Calculated properties

## Nd$_3$CuO$_6$ in C2/m, #12
r2SCAN results
ΔE$_f$: -2.84 eV atom⁻¹

## RePt6Ge in Fm-3m
r2SCAN results
ΔE$_f$: -0.05 eV atom⁻¹

## LaF$_3$ in P6$_3$/mmc, #194, without spin polarization
r2SCAN results
ΔE$_f$: -4.51 eV atom⁻¹
experiment: LaF3 (P-3c1): formation enthalpy -405 kcal/mol (298 K)

## NaLaTi$_3$Bi$_5$ in C2/m, #12
r2SCAN+rVV10 results
ΔE$_f$: -0.52 eV atom⁻¹

## Mg3Pd4Sb in Im-3m
OFR2 results
ΔE$_f$: -0.63 eV atom⁻¹

## CaZr$_2$N$_3$ in Immm, #71
r2SCAN+rVV10 results
ΔE$_f$: -1.88 eV atom⁻¹

## Ba4CoTa3O12 in Im-3m
r2SCAN results
ΔE$_f$: -3.07 eV atom⁻¹

## Fe$_3$Ir$_5$ in Cmmm, #65
r2SCAN results
ΔE$_f$: -0.12 eV atom⁻¹

## Ti$_5$RuSb$_2$ in I4/mcm, #140
r2SCAN results
ΔE$_f$: -0.51 eV atom⁻¹

## Ba$_3$Cu$_2$Sc$_2$O$_5$Se$_2$ in I4/mmm, #139
r2SCAN results
ΔE$_f$: -2.62 eV atom⁻¹

## KAu3Ga4 in P4/mmm
r2SCAN results
ΔE$_f$: -0.27 eV atom⁻¹

## FeNiPt$_2$ in P4/mmm, #123
r2SCAN results
ΔE$_f$: -0.30 eV atom⁻¹